Simulation summary

The (001) surface of Ta2NbC3 [Immm] (4.8 Å film) was studied in DFT-PBE, where its N(E) within ~0.2 eV of E_F equals 0.675 states/eV per atom.

the hcp Co(0001) surface (18.1 Å film) was studied in DFT-PBEsol, where its N(E) within ~0.2 eV of E_F equals 0.876 states/eV per atom, its spin polarization near the Fermi level equals -65.14 % and its highest spin moment of any atom equals 1.827 μB.

Within WC, the (001) surface of tetragonal WSi2 [I4/mmm] (7.8 Å film) is found to have a N(E) within ~0.2 eV of E_F of 0.588 states/eV per atom.

The (111) surface of Au [Fm-3m] (16.5 Å film) was studied in WC, where its N(E) within ~0.2 eV of E_F equals 0.302 states/eV per atom.

Within DFT (LDA), the BFeNi(010) surface [Ima2] (10.0 Å film) is found to have a N(E) within ~0.2 eV of E_F of 0.908 states/eV per atom, a spin polarization near the Fermi level of -42.51 % and a highest spin moment of any atom of 2.470 μB.

the B32 AlLi(110) surface (6.7 Å film) was studied in r2SCAN+D3(BJ) (remark: doubtful), where its N(E) within ~0.2 eV of E_F equals 0.233 states/eV per atom.

the NiSnTe4Tl2(100) surface [I-42m] (8.4 Å film) was studied in DFT-PBEsol, where its N(E) within ~0.2 eV of E_F equals 0.771 states/eV per atom and its highest spin moment of any atom equals 0.809 μB.

The (100) surface of IrCoGeSi [P21] (4.6 Å film) was studied in optB88-vdW, where its N(E) within ~0.2 eV of E_F equals 0.587 states/eV per atom.

the Co3Pd2(110) surface [I4/mmm] (5.5 Å film) was studied in DFT-PBE, where its N(E) within ~0.2 eV of E_F equals 1.167 states/eV per atom, its spin polarization near the Fermi level equals -70.82 % and its highest spin moment of any atom equals 2.111 μB.

Within DFT (LDA), the CrB-type CaSi(100) surface (6.7 Å film) is found to have a N(E) within ~0.2 eV of E_F of 0.767 states/eV per atom.

Within DFT-r2SCAN, the B2 LaZn(110) surface (13.3 Å film) is found to have a N(E) within ~0.2 eV of E_F of 0.899 states/eV per atom.

the WC-type NNb(11-20) surface (14.8 Å film) was studied in DFT-PBEsol, where its N(E) within ~0.2 eV of E_F equals 0.358 states/eV per atom.

Al3In [I4/mmm] was studied in DFT-PBE, where its N(E) within ~0.2 eV of E_F equals 0.418 states/eV per atom and its average Fermi velocity equals 14.26 10⁵ m/s.

TiCrC2 [R-3m] was studied in DFT-PBE, where its N(E) within ~0.2 eV of E_F equals 0.468 states/eV per atom and its average Fermi velocity equals 2.944 10⁵ m/s.

Within DFT (LDA), a two-dimensional structure of InSbTe3 [R3m] (2 layers) (remark: doubtful) is found to have a N(E) within ~0.2 eV of E_F of 0.121 states/eV per atom.

The (10-10) surface of Au5CuSn6 [P-3m1] (7.5 Å film) was studied in DFT-PBEsol, where its N(E) within ~0.2 eV of E_F equals 0.563 states/eV per atom.

the Al(001) surface [Fm-3m] (10.1 Å film) was studied in SCAN (remark: doubtful: the k-mesh, or the interpolation on it, may be too coarse), where its N(E) within ~0.2 eV of E_F equals 0.425 states/eV per atom.

Within DFT-PBEsol, a (110) film of ScRu (about 9 Å thick, with Ti for the outermost Sc) is found to have a N(E) within ~0.2 eV of E_F of 0.877 states/eV per atom.

the CPV2 MAX phase(11-20) surface (7.6 Å film) was studied in DFT-PBEsol, where its N(E) within ~0.2 eV of E_F equals 0.842 states/eV per atom.

Within DFT-PBE, a (100) slab of Fe2Ni3 (about 7 Å thick ({211} on the underlying cubic axes), with Pt for the outermost Fe) is found to have a N(E) within ~0.2 eV of E_F of 1.102 states/eV per atom, a spin polarization near the Fermi level of -56.42 % and a highest spin moment of any atom of 2.703 μB.

Within DFT-r2SCAN, the rock-salt NZr(001) surface [Fm-3m] (13.8 Å film) is found to have a N(E) within ~0.2 eV of E_F of 0.284 states/eV per atom.

A sheet of TiS2 [P-3m1] (3 layers) was studied in optB88-vdW (remark: doubtful), where its N(E) within ~0.2 eV of E_F equals 0.101 states/eV per atom.

Within DFT-r2SCAN, the C6Ti5W(100) surface [C2/m] (12.8 Å film) is found to have a N(E) within ~0.2 eV of E_F of 0.205 states/eV per atom.

Within DFT-PBE, CaGaN [P4/nmm] is found to have a N(E) within ~0.2 eV of E_F of 0.146 states/eV per atom.

the beta-AlNi(110) surface (12.3 Å film) was studied in DFT-PBEsol, where its N(E) within ~0.2 eV of E_F equals 0.492 states/eV per atom.

The (001) surface of fcc Fe [Fm-3m] (5.2 Å film) was studied in DFT-PBEsol (remark: not the ground state), where its N(E) within ~0.2 eV of E_F equals 0.968 states/eV per atom, its spin polarization near the Fermi level equals -42.15 % and its highest spin moment of any atom equals 2.729 μB.

Within DFT-PBEsol, the CN2Nb2Ta(010) surface [Imm2] (6.6 Å film) is found to have a N(E) within ~0.2 eV of E_F of 0.571 states/eV per atom.

Ge2Si2TaTi [C2] was studied in rev-vdW-DF2, where its N(E) within ~0.2 eV of E_F equals 0.303 states/eV per atom.

Within r2SCAN+rVV10, a two-dimensional structure of MoNbS4 [C2/m] (2 layers) is found to have a N(E) within ~0.2 eV of E_F of 0.471 states/eV per atom.

Within DFT-r2SCAN, the Cu2Se2Tl(101) surface [I4/mmm] (7.3 Å film) is found to have a N(E) within ~0.2 eV of E_F of 0.367 states/eV per atom.

the rutile-type O2W(110) surface (3.5 Å film) was studied in DFT-PBE, where its N(E) within ~0.2 eV of E_F equals 0.596 states/eV per atom.

the BaSi4Sr(100) surface [I-4m2] (6.7 Å film) was studied in vdW-DF-cx, where its N(E) within ~0.2 eV of E_F equals 0.404 states/eV per atom.